DFT results

crystal, symmetry, case, method, remark, result
(0001)-oriented α-Al2O3 with its surface hydroxylated to 15.3 bridging OH per nm², -, "surface O atom (bonded to 2 Al, and to Mo of the adsorbate; level with the adsorbate-free surface's top heavy atom) beside the adsorbed product of the step O-H* + MoOCl4 → O-MoOCl3* + HCl, coverage 0.73 per nm²", r²SCAN on r²SCAN+rVV10 geometries, the product may have lower forms, "net Bader charge of the oxygen atom in the ground state -1.27 e; Bader charge on O in the core-hole state, including the charge of the hole -0.82 e"
β-Ga2O3, C2/m, "Sn on Ga's site next to a vacancy of Ga, charge -2, on the Ga site with 4 O at 1.84 to 1.87 Å", r2SCAN, -, average net Bader charge of 2 oxygen atoms at a distance of 2.0 Å from the defect centre -1.28 e; average net Bader charge of 4 oxygen atoms at a distance of 2.1 Å from the defect centre -1.29 e; average net Bader charge of 4 gallium atoms at a distance of 2.9 Å from the defect centre 1.97 e; average net Bader charge of 3 gallium atoms at a distance of 3.4 Å from the defect centre 1.91 e; average net Bader charge of 2 oxygen atoms at a distance of 3.8 Å from the defect centre -1.27 e; average net Bader charge of 2 gallium atoms at a distance of 5.0 Å from the defect centre 1.98 e
"hydroxylated monoclinic HfO2(-111), with 2.3 terminal OH and 2.3 bridging OH per nm²", -, "O atom (in C9H17HfN2O3; bonded to 2 O) of the adsorbed product of the step O-Hf(C5H5)(NMe2)2* + O3 → O-Hf(C5H5)(NMe2)(NMeCH2-OOOH)* (earlier: HfCp(NMe2)3 binds at O-H and loses NMe2 as HNMe2), coverage 0.76 per nm²", r²SCAN on r²SCAN+rVV10 geometries, "the product may have lower forms; less sure, as electrons probably drifted into a level that the hole pulls down", "Bader charge on O in the core-hole state, including the charge of the hole 0.03 e; Bader electrons gained by the adsorbate upon core-hole creation (overestimates the charge transfer) 0.26"
MgO, Fm-3m, "C on O's site, charge +4, atom: O with 1 C at 1.47 Å and 6 Mg at 2.15 to 2.46 Å, 1.5 Å from the defect", r2SCAN, -, net Bader charge on O in the ground state -1.36 e; O Bader charge variation ΔQ with respect to the perfect lattice 0.31 e
non-crystalline SiO2 carrying 4.1 OH per nm² of surface, -, "O atom (in a molecule with no bond to the surface; bonded to H and C; accepting an H bond from O, donating an H bond to O) of intact adsorbed EtOH, coverage 0.69 per nm²", r²SCAN on r²SCAN+rVV10 geometries, "one small patch, and a learned potential made the glass; the surface is metastable, as it has a lower form", "net Bader charge of the oxygen atom in the ground state -1.23 e; Bader charge on O in the core-hole state, including the charge of the hole -0.91 e; Bader electrons gained by the adsorbate upon core-hole creation (overestimates the charge transfer) 0.12"
ZnGaInO4, P2/m, "Li_Zn-Al_Zn, Ga and Zn ordered in rows, charge 0", r2SCAN, -, "Bader charge on a single O atom at 3.3 Å from the defect centre, the higher of 2 distinct values there -1.30 e; average net Bader charge of 2 zinc atoms at a distance of 3.6 Å from the defect centre 1.33 e; average net Bader charge of 2 oxygen atoms at a distance of 4.2 Å from the defect centre -1.30 e; Q_Zn (Bader, single atom at r = 4.9 Å from the defect centre) 1.33 e"
single O atom inserted into amorphous W36Si14N50, -, "in one cell, at the highest saddle of the easiest endless path, with nearby atoms Si 1.64, Si 1.66, N 2.16 Å away", r2SCAN, a learned potential made the glass, O Bader charge -1.63 e; approximate partial volume of O 7.8 Å³; maximum host-atom displacement d_max (found for nitrogen) 0.45 Å
bixbyite In2O3, Ia-3, "O_i-O_i, charge -2", r2SCAN, -, "Q_O (Bader, single atom at r = 4.1 Å from the defect centre) -1.28 e; Q_In (Bader, single atom at r = 4.2 Å from the defect centre) 1.96 e; Q_O (Bader, single atom at r = 4.3 Å from the defect centre) -1.28 e; Q_O (Bader, single atom at r = 4.6 Å from the defect centre) -1.28 e"
m-ZrO2, -, "Sn_Zr, charge 0, atom: O with 3 Zr at 2.12 to 2.23 Å and 1 Sn at 2.42 Å, 2.4 Å from the defect", r2SCAN, -, net Bader charge on O in the ground state -1.34 e; O Bader charge variation ΔQ with respect to the perfect lattice 0.02 e
"Si(100)-(2×1), with one OH and one H on each dimer, and every OH on the same side of the row", -, "O atom (in CH2O2; bonded to C, and to Si of the surface) of reacted HCOOH (inserted into a surface Si-Si bond), coverage 0.85 per nm²", r²SCAN on r²SCAN+rVV10 geometries, other products may be lower, "net Bader charge of the oxygen atom in the ground state -1.41 e; Bader charge on O in the core-hole state, including the charge of the hole -0.82 e; Bader electrons gained by the adsorbate upon core-hole creation (overestimates the charge transfer) 0.32"
"Si0.5Ge0.5(100), with OH on each dimer's Si and H on its Ge, on alternate sides of the row", -, "O atom (in O2; bonded to O, and to Si of the surface; one of 2 alike) of reacted O2 (inserted into a surface Si-Si bond), coverage 0.82 per nm²", r²SCAN on r²SCAN+rVV10 geometries, "one random arrangement of the alloy; other products may be lower; less sure, as electrons probably drifted into a level that the hole pulls down", "Bader charge on O in the core-hole state, including the charge of the hole -0.56 e; Bader electrons gained by the adsorbate upon core-hole creation (overestimates the charge transfer) 0.64"
ZrHfO4, Pc, "V_O-Mg_Hf, polar orthorhombic phase, Hf and Zr in alternate (001) planes, charge -2, on the O site with 2 Hf at 2.13 to 2.25 Å and 2 Zr at 2.13 to 2.26 Å, atom: O with 2 Zr at 2.06 to 2.22 Å, 1 Hf at 2.21 Å and 1 Mg at 2.22 Å, 2.2 Å from the defect", r2SCAN, the vacancy's electrons may be shared out unevenly, net Bader charge on O in the ground state -1.39 e; O Bader charge variation ΔQ with respect to the perfect lattice -0.05 e